DFT results

* TiFe4Ir (F-43m), -2.4% uniaxial strain along [001]: MACE-MPA-0 (machine-learned potential) energy relative to the unstrained cell 4.791 meV/atom, uniaxial stress, positive in tension -5.016 GPa
* Li4Sr4Bi3Sb (I4mm), -0.75% uniaxial strain along [100]: DFT-PBEsol energy relative to the unstrained cell 0.308 meV/atom, uniaxial stress, positive in tension -0.472 GPa
* Ta$_{4}$FeP (P4/mcc, tetragonal), (001)-plane biaxial strain: +1.2%: SevenNet-l3i5 (machine-learned potential) energy relative to the unstrained cell 2.572 meV/atom, mean in-plane stress, positive in tension 2.183 GPa
* CaAuSb (P6$_{3}$mc, hexagonal), (10$\bar{1}$0)-plane biaxial strain: +2.4%: PET-OMat-S (machine-learned potential) energy relative to the unstrained cell 6.176 meV/atom, mean in-plane stress, positive in tension 1.606 GPa